DFT results

## InAs(110) with a TiGe2 overlayer
r²SCAN results
specific interface energy γi: 1.04 J m-2

## β-Ga2O3(001) with a Ti2N overlayer
r²SCAN results
specific interface energy γi: -1.68 J m-2

## TaAl3 on AlP(001)
r²SCAN results
specific interface energy γi: 1.29 J m-2

## GaSb(100) with a Cr overlayer
r²SCAN results
specific interface energy γi: 1.57 J m-2

## AlGaN2(0001) with a Ti2N overlayer
r²SCAN results
specific interface energy γi: -0.07 J m-2

## Si(110) with a Pd3Pb overlayer
r²SCAN results
specific interface energy γi: -0.68 J m-2

## Si(110) with an IrSi overlayer, with Al segregation
r²SCAN results
specific interface energy γi: 0.87 J m-2

## F-terminated diamond(111) with a Ta2B overlayer
r²SCAN results
specific interface energy γi: -2.28 J m-2

## V5Si3 on Si(110), with segregated Pt
r²SCAN results
specific interface energy γi: 0.87 J m-2

## AlGaAs2(110) with a TiSi overlayer
r²SCAN results
specific interface energy γi: 1.15 J m-2

## 4H-SiC(000-1) with a MgLa overlayer
r²SCAN results
specific interface energy γi: 1.08 J m-2

## 3C-SiC(110) with an AuAl2 overlayer
r²SCAN results
specific interface energy γi: 1.91 J m-2

## InAlAs2(001) with a Sc3Si5 overlayer
r²SCAN results
specific interface energy γi: 0.32 J m-2

## c-BN(001) with a CoSi2 overlayer
r²SCAN results
specific interface energy γi: 3.26 J m-2

## SiGe(100) with an YIn3 overlayer
r²SCAN results
specific interface energy γi: 0.54 J m-2

## AlGaAs2(110) with a HfRh3 overlayer
r²SCAN results
specific interface energy γi: 0.32 J m-2

## 3C-SiC(110) with a TaSn2 overlayer
r²SCAN results
specific interface energy γi: 2.44 J m-2

## 3C-SiC(110) with a RhSn2 overlayer
r²SCAN results
specific interface energy γi: 1.90 J m-2

## Lu3Si5 on ZnTe(110)
r²SCAN results
specific interface energy γi: -0.21 J m-2

## In2AsP(110) with a NbSi2 overlayer
r²SCAN results
specific interface energy γi: 1.43 J m-2

## CoSi2 on AlN(10-10)
r²SCAN results
specific interface energy γi: 2.04 J m-2

## Sb on InGaP2(110)
r²SCAN results
specific interface energy γi: 0.59 J m-2

## Ga2AsSb(001) with a ZrNi overlayer
r²SCAN results
specific interface energy γi: -0.06 J m-2

## H-terminated diamond(100) with a Sc2Pt overlayer
r²SCAN results
specific interface energy γi: 1.81 J m-2

## Si(100) with a MoSi2 overlayer, with Zn segregation
r²SCAN results
specific interface energy γi: 1.75 J m-2

## Au3In on AlN(000-1)
r²SCAN results
specific interface energy γi: 1.64 J m-2

## diamond(100) with an YRh2 overlayer
r²SCAN results
specific interface energy γi: 3.78 J m-2

## V3Si on BP(001)
r²SCAN results
specific interface energy γi: 1.24 J m-2

## AlGaN2(0001) with a Zr2Cu overlayer
r²SCAN results
specific interface energy γi: -0.68 J m-2

## Cr3Si on BP(110)
r²SCAN results
specific interface energy γi: 2.54 J m-2

## Si(110) with an Er3Si5 overlayer, with In segregation
r²SCAN results
specific interface energy γi: 0.72 J m-2

## Si(110) with a NiGe overlayer
r²SCAN results
specific interface energy γi: 0.65 J m-2